r2SCAN+rVV10 run on Rb2Ni9In8Ga3 in R-3m finished: modulus of rigidity = 32 GPa, Young's modulus E = 76 GPa
DFT (r2SCAN) run on LaAlWO6 in P-31c finished: formation enthalpy = -3.07 eV atom⁻¹
r2SCAN+rVV10 run on AgGaTe2 in I-42d finished: density ρ = 5.94 g/cc, energy relative to competing phases = -27 meV/atom, E_coh per atom = 3.09 eV atom⁻¹; vs experiment: density 6.05 g/cm³ (chalcopyrite, X-ray), cohesive energy 2.81 eV per atom (mass spectrometry)
DFT (r2SCAN) run on VCu2AgTe4 in P-42m, no. 111 finished: net spin moment = 0.00 μB per atom
DFT (r2SCAN) run on Co2TbP in Pnma, no. 62, no spin finished: formation enthalpy = -0.59 eV atom⁻¹
DFT (r2SCAN) run on KNaSbOF5 in P4212, (110) surface finished: γ_surf = 0.25 J m-2
hybrid DFT (HSE06) run on Al16Zn8Li16Se37S2 in P1, no. 1 finished: calculated smallest direct band-gap energy E_g,dir = 3.18 eV, calculated energy gap including spin-orbit interaction = 3.14 eV
r2SCAN+rVV10 run on PuCuOS in P4/nmm, no. 129 finished: density ρ = 9.53 g/cc, energy relative to competing phases = 47 meV/atom, E_coh per atom = 5.49 eV atom⁻¹